Computed values

DFT-PBE gives VTi2Hf2N5 [#12] (+2% equibiaxial strain in (001)) an average DOS within approximately ±0.2 eV of the Fermi level of 0.392 states/eV per atom. SevenNet-0 (machine-learned potential) predicts that ordered Hf0.5Ti0.5Si0.5Ge0.5 [#6] (remark: without LO-TO splitting) has a highest optical phonon frequency at Γ of 339 1/cm.